According to PBEsol ΔSCF on r²SCAN+rVV10 geometries, a C atom (in C9H24N3Zr; bonded to 3 H and N; one of 3 alike) of the adsorbed product of the step N-H* + Zr(NEtMe)4 → N-Zr(NEtMe)3* + HNEtMe on β-Si3N4 (0001) with surface densities of 6.0 nm⁻² for NH2 and 6.0 nm⁻² for NH (coverage 0.67 per nm²) (remark: its lab check passed, but had no case like this; the product may have lower forms) has a BE(C 1s) relative to E_vac of the surface prior to adsorption (single-line experimental calibration) of 289.16 eV. At the HSE06 ΔSCF on r²SCAN+rVV10 geometries level, a C atom (in C4H12NSi; bonded to 3 H and N; 2.3 Å above the adsorbate-free surface's top heavy atom) of reacted SiMe2(NMe2)2 (split into C4H12NSi (on Ga and O) and C2H6N (on Ga)) on pristine β-Ga2O3(010) (coverage 0.73 per nm²) (remark: its lab check passed, but had no case like this; the surface is metastable, as it has a lower form; other products may be lower) shows a BE(C 1s) relative to E_vac of the surface prior to adsorption (single-line experimental calibration) of 291.36 eV. At the PBEsol ΔSCF on r²SCAN+rVV10 geometries level, a C atom (bonded to N and 3 C; one of 2 alike) of intact adsorbed Mo(NtBu)2(NMe2)2 on bare Mo(110) (coverage 0.65 per nm²) (remark: its lab check passed, but had no case like this; at best metastable, as a reacted form is lower) shows a C 1s BE (vs. EF, one-point calibration to experiment) of 286.11 eV. At the PBEsol ΔSCF on r²SCAN+rVV10 geometries level, a C atom (in a molecule with no bond to the surface; bonded to 3 H and Hf; one of 2 alike) of intact adsorbed HfCp2Me2 on OH-terminated amorphous Al2O3 (7.2 OH nm⁻²) (coverage 0.90 per nm²) (remark: its lab check passed, but had no case like this; one small patch, and a learned potential made the glass; the surface is metastable, as it has a lower form) shows a BE(C 1s) relative to E_vac of the surface prior to adsorption (single-line experimental calibration) of 287.90 eV. According to PBEsol ΔSCF on r²SCAN+rVV10 geometries, a C atom (bonded to H and 2 C, and to Ru of the surface) of intact adsorbed (2,4-dimethylpentadienyl)(ethylcyclopentadienyl)ruthenium on bare RuAl (110) substrate (coverage 1.00 per nm²) (remark: its lab check passed, but had no case like this; partly dissociated, with a bond stretched by over 18%) has a C 1s BE (vs. EF, one-point calibration to experiment) of 284.26 eV. According to RPBE ΔSCF on r²SCAN+rVV10 geometries, a C atom (in C10H14CuO4; bonded to H and 2 C, and to Cu of the surface) of the adsorbed product of the step Cu(acac)2 → Cu(acac)* + acac* on bare Cu(111) surface (coverage 1.14 per nm²) (remark: its lab check passed, but had no case like this; the product may have lower forms) has a C 1s BE (vs. EF, one-point calibration to experiment) of 283.85 eV. According to PBEsol ΔSCF on r²SCAN+rVV10 geometries, a C atom (in C9H17HfN2; bonded to H, 2 C and Hf; one of 5 alike) of reacted HfCp(NMe2)3 (split into C9H17FHfN2 (with F from the slab, with no bond to the surface) and C2H6N (on Si)) on F/Si(100)-(2×1) (1 ML, one F per dimer atom) (coverage 0.85 per nm²) (remark: its lab check passed, but had no case like this; other products may be lower) has a BE(C 1s) relative to E_vac of the surface prior to adsorption (single-line experimental calibration) of 290.44 eV. According to PBEsol ΔSCF on r²SCAN+rVV10 geometries, a C atom (bonded to H and 2 O, and to O of the surface) of intact adsorbed HCOOH on hydroxylated (111) surface of bixbyite-type In2O3 with a bridging OH coverage of 3.4 nm⁻² (coverage 0.56 per nm²) (remark: at best metastable, as a reacted form is lower) has a BE(C 1s) relative to E_vac of the surface prior to adsorption (single-line experimental calibration) of 292.83 eV. According to PBEsol ΔSCF on r²SCAN+rVV10 geometries, a C atom (bonded to 3 C and Ru; one of 2 alike) of intact adsorbed Ru(EtCp)2 on a-HfO2 (6.7 F/nm²) (coverage 0.84 per nm²) (remark: its lab check passed, but had no case like this; one small patch, and a learned potential made the glass; the surface is metastable, as it has a lower form) has a BE(C 1s) relative to E_vac of the surface prior to adsorption (single-line experimental calibration) of 290.32 eV. At the HSE06 ΔSCF on r²SCAN+rVV10 geometries level, a C atom (bonded to 2 H, N and C; C-N 1.50 Å, C-C 1.52 Å; one of 2 alike) of intact adsorbed SiH2(NEt2)2 on OH-terminated amorphous InGaZnO4 (6.9 OH nm⁻²) (coverage 0.43 per nm²) (remark: its lab check passed, but had no case like this; one small patch, and a learned potential made the glass; the surface is metastable, as it has a lower form; at best metastable, as a reacted form is lower; a bond of the surface opens) shows a BE(C 1s) relative to E_vac of the surface prior to adsorption (single-line experimental calibration) of 290.38 eV. At the r²SCAN ΔSCF on r²SCAN+rVV10 geometries level, a surface C atom (bonded to 3 C, and to C of the adsorbate; 0.2 Å above the adsorbate-free surface's top heavy atom) beside reacted SiMe3(NMe2) (split into C4H12NSi (on C) and CH3 (on C)) on clean diamond(100)-(2×1) surface with symmetric dimers (coverage 0.99 per nm²) (remark: its lab check passed, but had no case like this; other products may be lower) shows a BE(C 1s) relative to E_vac of the surface prior to adsorption (single-line experimental calibration) of 290.70 eV, a ΔEB(C 1s) relative to the substrate line of -0.25 eV, a C 1s XPS shift due to initial-state effects, measured from the substrate's own peak of -0.20 eV and a core-hole screening contribution to the C 1s BE shift relative to the substrate signal of -0.05 eV. At the PBEsol ΔSCF on r²SCAN+rVV10 geometries level, a C atom (bonded to 3 H and C; one of 2 alike) of intact adsorbed acetylacetone (enol) on bare GaN (10-10) substrate (coverage 1.01 per nm²) (remark: its lab check passed, but had no case like this; at best metastable, as a reacted form is lower) shows a BE(C 1s) relative to E_vac of the surface prior to adsorption (single-line experimental calibration) of 289.54 eV. According to r²SCAN ΔSCF on r²SCAN+rVV10 geometries, a C atom (bonded to 3 H and N; one of 8 alike) of intact adsorbed Sn(NMe2)4 on surface of dried amorphous SiO2, with exposed Si atoms under strain and 1.4 free OH per square nanometre (coverage 0.69 per nm²) (remark: its lab check passed, but had no case like this; one small patch, and a learned potential made the glass; the surface is metastable, as it has a lower form) has a BE(C 1s) relative to E_vac of the surface prior to adsorption (single-line experimental calibration) of 291.68 eV. According to PBEsol ΔSCF on r²SCAN+rVV10 geometries, a C atom (bonded to 3 H and C; C-C 1.52 Å) of intact adsorbed AlEt3 on bare W(110) surface (coverage 0.88 per nm²) (remark: its lab check passed, but had no case like this; at best metastable, as a reacted form is lower) has a C 1s BE (vs. EF, one-point calibration to experiment) of 284.61 eV. At the RPBE ΔSCF on r²SCAN+rVV10 geometries level, a C atom (bonded to 3 H and Al) of intact adsorbed AlMeCl2 on bare Ru(0001) surface (coverage 0.99 per nm²) (remark: its lab check passed, but had no case like this; at best metastable, as a reacted form is lower) shows a C 1s BE (vs. EF, one-point calibration to experiment) of 282.97 eV. According to r²SCAN ΔSCF on r²SCAN+rVV10 geometries, a C atom (bonded to H, C and S, and to Ta of the surface; one of 2 alike) of intact adsorbed thiophene on bare cubic TaN(100), distorted (coverage 0.65 per nm²) (remark: its lab check passed, but had no case like this; the thin slab distorts; the surface is metastable, as it has a lower form; the slab is probably too thin, so it may be 0.4 eV off) has a C 1s BE (vs. EF, one-point calibration to experiment) of 284.65 eV. At the PBEsol ΔSCF on r²SCAN+rVV10 geometries level, a C atom (bonded to H, O and 2 C; one of 4 alike) of intact adsorbed Ti(OiPr)4 on bare (001) surface of C54-TiSi2 (coverage 0.64 per nm²) (remark: its lab check passed, but had no case like this; the thin slab distorts; the surface is metastable, as it has a lower form) shows a C 1s BE (vs. EF, one-point calibration to experiment) of 286.41 eV. At the RPBE ΔSCF on r²SCAN+rVV10 geometries level, a C atom (bonded to 2 H, C and Ga; C-C 1.52 Å, C-Ga 2.00 Å) of intact adsorbed GaEt3 on bare Co(0001) surface (coverage 1.19 per nm²) (remark: its lab check passed, but had no case like this; at best metastable, as a reacted form is lower) shows a C 1s BE (vs. EF, one-point calibration to experiment) of 283.30 eV. At the r²SCAN ΔSCF on r²SCAN+rVV10 geometries level, a C atom (in C2H5Al; bonded to 3 H and C) of reacted AlEt3 (split into C2H5Al (on Pd) and 2 × C2H5 (on Pd)) on bare Pd(111) surface (coverage 0.95 per nm²) (remark: its lab check passed, but had no case like this; other products may be lower; a charge-transfer final state, so the main line may lie higher) shows a C 1s BE (vs. EF, one-point calibration to experiment) of 284.53 eV. At the PBEsol ΔSCF on r²SCAN+rVV10 geometries level, a C atom (in C2H6N; bonded to 3 H and N; one of 2 alike) of the adsorbed product of the step SiMe3(NMe2) → SiMe3* + NMe2* on bare Rh(111) surface (coverage 1.01 per nm²) (remark: its lab check passed, but had no case like this; the product may have lower forms) shows a C 1s BE (vs. EF, one-point calibration to experiment) of 284.97 eV. According to HSE06 ΔSCF on r²SCAN+rVV10 geometries, a C atom (in C11H18OTi; bonded to 3 H and C; one of 5 alike) of the adsorbed product of the step O-H* + O-Ti(C5Me5)(OMe)2* → (O)2Ti(C5Me5)(OMe)* + MeOH (earlier: Ti(C5Me5)(OMe)3 binds at O-H and loses OMe as MeOH) on hydroxylated (001) surface of anatase TiO2 with 4.7 terminal OH groups per nm² (coverage 0.78 per nm²) (remark: its lab check passed, but had no case like this; the real surface's full reconstruction is left out; the product may have lower forms) has a BE(C 1s) relative to E_vac of the surface prior to adsorption (single-line experimental calibration) of 290.39 eV. According to RPBE ΔSCF on r²SCAN+rVV10 geometries, a C atom (in C2H5Zn; bonded to 3 H and C) of the adsorbed product of the step ZnEt2 → ZnEt* + Et* on bare Pt(111) surface (coverage 0.94 per nm²) (remark: its lab check passed, but had no case like this; the program warned about the relaxation's electronic state; the product may have lower forms) has a C 1s BE (vs. EF, one-point calibration to experiment) of 283.78 eV. According to HSE06 ΔSCF on r²SCAN+rVV10 geometries, a C atom (bonded to H and 2 C; one of 4 alike) of intact adsorbed HfCp(NMe2)3 on hydroxylated w-ZnO(0001) with a bridging OH coverage of 5.6 nm⁻² (coverage 0.92 per nm²) (remark: its lab check passed, but had no case like this; the slab has an unscreened polarization field; partly dissociated, with a bond stretched by over 18%; the slab's own field lowers the top's lines by roughly 0.2 eV against the substrate's; a bond of the surface opens) has a BE(C 1s) relative to E_vac of the surface prior to adsorption (single-line experimental calibration) of 286.22 eV. At the RPBE ΔSCF on r²SCAN+rVV10 geometries level, a C atom (bonded to H and 2 C, and to O of the surface) of intact adsorbed CpH on (2×2)-O_fcc/Ir(111) at θ_O = 0.25 (coverage 0.98 per nm²) (remark: its lab check passed, but had no case like this; a bond of the surface opens) shows a C 1s BE (vs. EF, one-point calibration to experiment) of 285.37 eV. According to PBEsol ΔSCF on r²SCAN+rVV10 geometries, a C atom (bonded to O and Mo, and to 3 Ta of the surface; one of 4 alike) of intact adsorbed Mo(CO)6 on bare Ta(110) (coverage 0.81 per nm²) (remark: its lab check passed, but had no case like this) has a C 1s BE (vs. EF, one-point calibration to experiment) of 284.51 eV. According to r²SCAN ΔSCF on r²SCAN+rVV10 geometries, a C atom (in C4H10Ga; bonded to 2 H, C and Ga; one of 2 alike) of reacted GaEt3 (split into C4H10Ga (on Ge) and C2H5 (on Si)) on pristine Si0.5Ge0.5(100) with buckled dimers in a p(2×2) arrangement (coverage 0.82 per nm²) (remark: its lab check passed, but had no case like this; one random arrangement of the alloy; other products may be lower) has a BE(C 1s) relative to E_vac of the surface prior to adsorption (single-line experimental calibration) of 288.79 eV. At the r²SCAN ΔSCF on r²SCAN+rVV10 geometries level, a C atom (in C5H8N2; bonded to H, C and N; one of 2 alike) of reacted 1,3-dimethylimidazol-2-ylidene (turned into C5H8N2O (with O from the slab, with no bond to the surface)) on bare Cu2O (111) substrate (coverage 0.81 per nm²) (remark: its lab check passed, but had no case like this; another termination may be more stable; the surface is metastable, as it has a lower form; includes a rearrangement of the slab; other products may be lower; less sure, as electrons probably drifted into a level that the hole pulls down) shows a BE(C 1s) relative to E_vac of the surface prior to adsorption (single-line experimental calibration) of 291.36 eV. At the r²SCAN ΔSCF on r²SCAN+rVV10 geometries level, a C atom (bonded to H, O and 2 C) of intact adsorbed iPrOH on La2O3(0001) (hexagonal, hydroxylated, 10.0 OH/nm²) (coverage 0.83 per nm²) (remark: its lab check passed, but had no case like this; one of several forms of this termination; the surface is metastable, as it has a lower form; a little less sure, as it converged slowly) shows a BE(C 1s) relative to E_vac of the surface prior to adsorption (single-line experimental calibration) of 290.82 eV. According to PBEsol ΔSCF on r²SCAN+rVV10 geometries, a C atom (bonded to 2 H and 2 C; one of 2 alike) of intact adsorbed BuSH on clean (100) surface of germanium with p(2×2) ordering of buckled dimers (coverage 0.78 per nm²) (remark: its lab check passed, but had no case like this) has a BE(C 1s) relative to E_vac of the surface prior to adsorption (single-line experimental calibration) of 289.96 eV. According to RPBE ΔSCF on r²SCAN+rVV10 geometries, a C atom (bonded to H and 2 C; one of 2 alike) of intact adsorbed CoCp2 on clean NiSi(010) surface (indexed in Pnma with b as the shortest axis) (coverage 0.89 per nm²) (remark: its lab check passed, but had no case like this; the thin slab distorts; the surface is metastable, as it has a lower form; partly dissociated, with a bond stretched by over 18%; a bond of the surface opens) has a C 1s BE (vs. EF, one-point calibration to experiment) of 284.13 eV. According to PBEsol ΔSCF on r²SCAN+rVV10 geometries, a C atom (bonded to 3 H and C; one of 4 alike) of intact adsorbed SiH2(NEt2)2 on bare m-ZrO2(-111) surface (coverage 0.75 per nm²) (remark: its lab check passed, but had no case like this) has a BE(C 1s) relative to E_vac of the surface prior to adsorption (single-line experimental calibration) of 289.74 eV.